According to HSE06, the (01-1) surface of AgBSe2 (space group P-1) (ending in Se over Ag, from the bulk band edges) has an EA of 3.74 eV.

At the r2SCAN level, a (0001)-oriented surface of CaAgAu2Ga2 (space group P-3m1) (terminated by Ca over AuGa) shows a workfunction of 2.79 eV.

According to r2SCAN, the neutral nitrogen vacancy (V(N)) in γ-Si3N4 (space group Fd-3m) (in the nitrogen-rich limit) has an unrelaxed formation energy E_f of 5.91 eV and a change in net magnetisation of 1 μ_B.

According to r2SCAN with HSE06 band edges, the sulfur vacancy (V(S)) in FeSbS (space group P2_1/c) (growth conditions giving the lowest defect formation energy) has an E_form (E_F at midgap) of 2.48 eV.